formula	case	functional	result
β-Si3N4(0001) surface with 6.0 NH2/nm² and 6.0 NH/nm²	reaction N-Ti(NMe2)3* + N2H4 → N-Ti(NMe2)2(NHNH2)* + HNMe2 (co-reactant's ligand exchange; following N-H* + Ti(NMe2)4 → N-Ti(NMe2)3* + HNMe2; the grafted Ti is bonded to one NH of the surface), 1.50 nm² cell	r2SCAN+rVV10	theoretical pre-reaction bandgap of the thin slab with surface states included 2.84 eV; theoretical thin-slab band gap including surface states at the transition state 2.45 eV; theoretical band gap of the thin slab after the reaction step (surface states included, any gas-phase product removed) 2.93 eV
α-cristobalite SiO2(101) surface with 4.9 single silanol groups/nm²	reaction O-Mg(C5H5)* + N2H4 → O-Mg(NHNH2)* + CpH (co-reactant's ligand exchange; following O-H* + MgCp2 → O-Mg(C5H5)* + CpH; the grafted Mg is bonded to one O and one OH of the surface), 1.63 nm² cell	HSE06-D3(BJ)//r2SCAN+rVV10	theoretical pre-reaction bandgap of the thin slab with surface states included 4.80 eV; E_HOMO (slab, vs. vacuum, before reaction) -6.37 eV; position of the initial slab's lowest empty electronic state relative to E_vac -1.57 eV; theoretical thin-slab band gap including surface states at the transition state 4.97 eV